Q: What does ωB97M-V/C-PCM//B3LYP-D4 give for cleavage of the Si-C bond in Si(OH)3-C6H5 by aqueous HF, a cluster model for as-deposited and plasma-treated low-k dielectrics (3 further explicit waters, etchant at 1 mol/L, direct path with no adduct) (remark: this method missed its lab check; the change with temperature is unreliable)?
A: The log10(k_Eyring/s⁻¹) per bond at 80 °C with 1 mol/L etchant is -8.4.

Task: estimate the r2SCAN ΔSCF on r2SCAN+rVV10 geometries result for a C atom (bonded to 3 H and C; C-C 1.53 Å) of intact adsorbed tBuNH2 on Ir(111) with a quarter monolayer of O adsorbed at fcc hollows in a (2×2) pattern (coverage 0.98 per nm²) (remark: not checked against measurements; the hole is probably overscreened in this small cell).
Answer: core-level C 1s binding-energy shift (relative to C bonded to 3 H and C in gaseous tBuNH2, 1.53 Å from its heavy neighbour, after adding the adsorbate-free surface's work function) 0.24 eV and final-state (screening) part of the C 1s shift (relative to C bonded to 3 H and C in gaseous tBuNH2, 1.53 Å from its heavy neighbour, after adding the adsorbate-free surface's work function) -1.42 eV

Q: What does DFT-r2SCAN give for an In atom (bonded to 6 O; 3.36 Å from the defect) at interstitial H (charge -1; as H on metal; nearest metals In at 1.8 Å, In at 2.1 Å, Zn at 3.0 Å, In at 3.1 Å and In at 3.4 Å) in amorphous indium gallium zinc oxide with an atomic ratio of In:Ga:Zn = 4:1:1 (remark: not checked against measurements; a learned potential made the glass; usually not the lowest form at this charge; without the cell's charged background, about 0.2 eV higher per unit of positive charge; with the core hole its sign may differ)?
A: The initial-state ΔBE(In 1s) vs. the In mean in the defect-free film is -0.34 eV and the initial-state ΔBE(In 1s) vs. the same atom without the defect is -0.12 eV.

Task: estimate the HSE06 on r2SCAN+rVV10 geometries result for polar orthorhombic (Pca21) ZrO2 with Nd on 6.25% of the cation sites and compensating vacancies on 1.56% of the O sites ((001) film at -2% biaxial strain, one quasi-random Zr30Nd2O63 cell, uniform polarization reversal through the tetragonal structure) (remark: not checked against measurements).
Answer: transition-state energy for polarization switching, relative to the initial polar state 37.2 meV per formula unit

Task: estimate the PBEsol on r2SCAN geometries result for a palladium substitutional on titanium (Pd_Ti) in Ti2CN (No. 141) (an ordered alloy) (remark: not checked against measurements).
Answer: Pd impurity formation energy, referenced to bulk Pd and bulk Ti 6.10 eV

Task: estimate the ωB97M-V/C-PCM//B3LYP-D4 result for the wet-etch step in which H3PO4 in water breaks the W-O bond of the WO3 cluster model WO2(OH)-OWO2OH (4 further explicit waters, etchant at 1 mol/L, a path on which the metal first binds the new group) (remark: this method missed its lab check; includes the metal's uptake of water; the metal may hold too few waters; forms with a further bridge, which can be much lower, were left out).
Answer: Gibbs free energy change at 25 °C on going from the separated reactants to transition state 4 (breaking of the W-O bond) -24.2 kJ/mol and product-complex free energy at 25 °C, referenced to the free reactants -70.6 kJ/mol

Q: What does PBEsol ΔSCF on r2SCAN+rVV10 geometries give for a Cl atom (in Cl4Si2; bonded to Si, and to La of the surface; one of 2 alike) of reacted Si2Cl6 (split into Cl4Si2 (on La and O) and 2 × Cl (on La)) on clean h-La2O3(0001) surface (coverage 0.83 per nm²) (remark: not checked against measurements; other products may be lower; a little less sure, as it converged slowly)?
A: The Cl 2p3/2 binding energy shift relative to Cl bonded to Si in gas-phase Si2Cl6 is -2.24 eV.

Task: estimate the rev-vdW-DF2 result for the band of the antisymmetric C-H stretch of CH3 bonded to N (mixed with the symmetric C-H stretch of CH3 bonded to C; antisymmetric C-H stretch of CH2 bonded to C and N; the lower in wavenumber of 2 such; one mode per cell) at the reacting site after the step (O)2Hf(NEtMe)2* + H2O → (O)2Hf(NEtMe)(OH)* + HNEtMe (earlier: Hf(NEtMe)4 binds at O-H and loses NEtMe as HNEtMe, then the grafted group loses NEtMe as HNEtMe to another O-H) on a-SiO2 (4.1 OH/nm²) (1.5 nm² cell) (remark: such values missed their lab check in r2SCAN+rVV10; one small patch, and a learned potential made the glass; the product may have lower forms).
Answer: harmonic vibrational frequency 2927 cm^-1

Task: estimate the rev-vdW-DF2 on r2SCAN+rVV10 geometries result for the reaction Si-C + H2S → Si-SH + H-C of one molecule with one Si-C bond in amorphous SiC:H with a hydrogen content of 42 at.% (simulation cell Si40C44H60) (at one 1.9 Å bond picked for a low transition state, with the attacked Si bonded to 4 C, and the leaving C to 4 Si at angles of 84°, 104° and 136° to the bond) (remark: barely checked against measurements; the glass is a bond-switching model; probably about 0.2 eV too low, to judge by coupled cluster on molecules).
Answer: barrier height ΔE‡ relative to the infinitely separated molecule and glass 1.32 eV and activation energy relative to the molecule's lowest-energy state next to the bond 1.27 eV

Task: estimate the PBEsol on r2SCAN+rVV10 geometries result for Na-substituted perovskite KTaO3 (2 Na on K sites per 8 formula units) (one quasi-random cell, stress-free, space group P4/mmm, pseudocubic axes a ≤ b ≤ c) (remark: not checked against measurements; its symmetry isn't settled).
Answer: mean Z*aa(Ta) 8.72 e, average Born effective charge of Ta along the b axis 8.72 e, mean Born effective charge Z*cc of Ta 8.72 e, mean Z*aa(O) -3.29 e, average Born effective charge of O along the b axis -3.29 e and mean Born effective charge Z*cc of O -3.29 e

Q: What does r2SCAN+rVV10 give for an isolated TiO2(100) slab of 8 cation layers cleaved from bulk anatase (I41/amd) (2×1 cell, with 4 NH3 taken up on each face per 72 Å² cell) (remark: not checked against measurements)?
A: The avg. bond length of surface O (CN = 3) is 1.98 angstrom, the avg. Bader charge of surface O (CN = 3) is -1.21 e, the ⟨M–OH⟩ bond length for surface OH on 1 metal center is 2.01 angstrom and the average net charge from Bader analysis of surface OH coordinated to 1 metal center is -0.69 e.

Q: What does PBEsol on rescaled r2SCAN geometries give for a free-standing 0.46 nm diameter [110] nanowire of Nb3Al (No. 223) (7 atoms per repeat, as Al2Nb5)?
A: The g(EF), electronic density of states per atom at the Fermi level is 1.17 states/(eV atom).

Q: What does DFT-HSE06 give for a vacancy–zinc defect pair (v_O–Zn_Ga) in β-Ga2O3 (charge 0, spin 1/2, on the O site with 3 Ga at a mean 1.91 Å and the Ga site with 6 O at a mean 2.00 Å, about C1 symmetry, nucleus: O with 3 Ga at 1.84 to 1.95 Å, 1.84 Å from the atom with the most spin) (remark: this charge is never the stable one)?
A: The isotropic ¹⁷O HFCC is -47.6 MHz, the anisotropic part b of the ¹⁷O hyperfine interaction (A∥ = a_iso + 2b) is -9.74 MHz, the e²qQ/h for ¹⁷O is 6.74 MHz, the ηQ is 0.15, the N↑ − N↓ in the atom's Voronoi cell is 0.059 electrons and the spin-up minus spin-down s occupation in the atom's PAW sphere is 0.006 electrons.

Q: What does CCSD(T)//ωB97X-D3(BJ) give for the gas-phase proton-transfer reaction MoHCl4 + H2 → MoH2Cl3 + HCl (remark: the same calculation in ωB97M-V missed its lab check on transition metals' reaction enthalpies)?
A: The enthalpy change of the reaction at 298 K is 31.2 kJ/mol.

Q: What does DFT-r2SCAN give for dissolved Ca in Os (No. 194) (remark: this method missed its lab check on differences between solutes)?
A: The activation energy for vacancy-mediated diffusion at equilibrium, referenced to the most stable site is 5.45 eV.

Task: estimate the optB88-vdW//rev-vdW-DF2 result for the reaction Ni(s) + N2O(g) → NiO(s) + N2(g) (remark: not checked against measurements).
Answer: reaction energy (electronic) -2.06 eV, Gibbs free energy change at 200 °C for gaseous reactants and products each at 1 bar -2.06 eV, Gibbs free energy change at 300 °C for gaseous reactants and products each at 1 bar -2.05 eV and Gibbs free energy change at 400 °C for gaseous reactants and products each at 1 bar -2.05 eV

Task: estimate the ωB97M-V//r2SCAN+rVV10 result for SiH(NMe2)3 adsorbed on bare monoclinic HfO2(001) (coverage 0.95 per nm², reacted: split into SiC4H13N2 (on Hf and O) and C2H6N (on Hf), 1 Si-N bond opened) (remark: not checked against measurements; the surface is metastable, as it has a lower form; other products may be lower).
Answer: adsorption energy with surface reaction, referenced to the gas-phase molecule (exothermic negative) -3.67 eV

Q: What does rev-vdW-DF2 give for bilayer GaSe-structure Ga2SSe in AbbA BaaB stacking with S faces meeting at the interface (Se-Ga-Ga-S below, S-Ga-Ga-Se above) (sites lettered from the bottom, anions in capitals) (remark: not checked against measurements)?
A: The interlayer shear mode of rigid layers is 14.1 cm^-1 and the layer-breathing phonon frequency with the layers treated as rigid is 28.0 cm^-1.

Task: estimate the DFT-r2SCAN result for an N vacancy with added F near the interface of SiO2 on GaN(1-100) (0.5 Å into the GaN from interface 1) (remark: one site in one model; includes a wider rearrangement of the stack; not checked against measurements).
Answer: passivation energy referenced to molecular F2 (negative = exothermic, EF at mid-gap of GaN) -3.47 eV and reaction energy for defect + HF → passivated defect + 1/2 H2 (negative if exothermic), Fermi level at midgap of GaN -0.65 eV

Task: estimate the rev-vdW-DF2 result for the reaction Al(CH3)3* → Al(CH3)2* + CH3* on Al-terminated RuAl(100) precovered with 1.9 PF3 per nm² (1.07 nm² cell).
Answer: stretched Al-C bond length in the TS geometry (bond breaking) 3.56 angstrom, transition-state imaginary-mode wavenumber with immobile slab atoms, sign dropped 162 cm^-1, total net Bader charge of the adsorbed species in the TS geometry -0.30 e and ZPE difference between transition state and initial state -0.05 eV

Q: What does DFT-r2SCAN give for an O atom (bonded to 4 In; 2.81 Å from the defect) at interstitial H (charge -1; as H on metal; nearest metals In at 1.8 Å, In at 2.3 Å, In at 2.5 Å, In at 3.1 Å and In at 3.1 Å) in amorphous indium zinc oxide with an atomic In:Zn ratio of 5:1 (remark: such values missed their lab check; a learned potential made the glass; usually not the lowest form at this charge; includes a lasting rearrangement of the glass; the sign means little, as η is near 1)?
A: The ¹⁷O QCC (C_Q) is 2.40 MHz and the asymmetry parameter η of the electric field gradient tensor is 0.97.

Q: What does r2SCAN on HSE06 geometries give for a lithium–aluminum defect pair (Li_Ga–Al_Ga) in wurtzite GaN (charge 0, spin 1, about C1 symmetry, nucleus: Ga with 4 N at 1.92 to 1.96 Å, 1.96 Å from the atom with the most spin) (remark: the isotropic part lacks core polarization; in a test radical the isotropic part was over 25% off the all-electron value)?
A: The Fermi contact term for ⁶⁹Ga is -47.4 MHz and the ⁶⁹Ga anisotropic hyperfine parameter b (A∥ = a + 2b) is 1.12 MHz.

Task: estimate the RPBE//rev-vdW-DF2 result for the reaction CH3CC* → CH2CC* + H* on Hf/N-terminated HfN(100) (remark: not checked against measurements).
Answer: reaction energy at infinite separation of the adsorbed species -0.03 eV

Task: estimate the r2SCAN on r2SCAN+rVV10 geometries result for a C atom (bonded to 3 H and C; one of 8 alike) of intact adsorbed Ti(OiPr)4 on bare Pnma-NiSi(010) (shortest cell edge along b) (coverage 0.44 per nm²) (remark: the thin slab distorts; the surface is metastable, as it has a lower form; partly dissociated, with a bond stretched by over 18%).
Answer: Bader charge on C in the ground state 0.17 e, Bader charge on core-ionised C, counting the hole's positive charge -1.11 e, gain in QTAIM electron population of the adsorbate due to the core hole (exaggerates the charge transfer) 0.40 and range of initial-state C 1s core-level shifts among like atoms (max − min) 0.61 eV